{"formula": "initially bare Si(111), with adatoms and rest atoms (2×2), then modified (added H: 15.6 per nm²)", "case": "recoil ejection of SiH3 from the surface, kick along the outward normal to the group SiH3 as a whole, which has 1 Si-Si bond to the surface and whose Si lies 0.73 Å below the highest atom, 1.54 nm² cell at 0 K", "xc": "r²SCAN+rVV10 on r²SCAN geometries", "remark": "the same calculation in r2SCAN missed its lab check on differences between elements' cohesive energies", "single-point removal energy of neutral SiH3 with no geometry optimization [eV]": 3.14}
{"formula": "aminated monoclinic HfO2(001), with 3.8 bridging NH2 and 3.8 bridging OH per nm², then modified (NH2 replaced by Cl: 0.9 per nm²)", "case": "recoil ejection of HfCl from the surface, center-of-mass impulse on HfCl along the outward normal, with its Hf atom 2.54 Å below the highest atom and 5 Hf-O bonds to the substrate, cell area 1.06 nm², T = 0 K", "xc": "r²SCAN+rVV10 on r²SCAN geometries", "remark": "not checked against measurements", "single-point removal energy of neutral HfCl with no geometry optimization [eV]": 20.63}